[r²SCAN] a-InGaZnO4, O atom (bonded to 1 Ga and 2 Zn; 3.96 Å from the defect) at an O vacancy holding one H (charge +1; as H on metal; the missing O was bonded to 2 In and 2 Zn; nearest metals In at 2.0 Å, Zn at 2.2 Å, Zn at 2.2 Å, In at 2.6 Å and Zn at 3.2 Å) (remark: not checked against measurements; a learned potential made the glass; without the cell's charged background, about 0.2 eV higher per unit of positive charge; with the core hole its sign may differ): O 1s XPS binding energy shift (initial-state approximation) referenced to the mean of all O sites in the defect-free film = -0.37 eV, initial-state contribution to the O 1s binding energy shift, referenced to the same atom with no defect present = -0.03 eV